Computed values

half-Heusler IrTiSb by HSE06 hybrid DFT → V/N 19.0 Å3/atom
RuCaBa₂O₆ (space group I4/m, No. 87) by HSE06 hybrid DFT (remark: not the ground state) → V/N 14.4 Å3/atom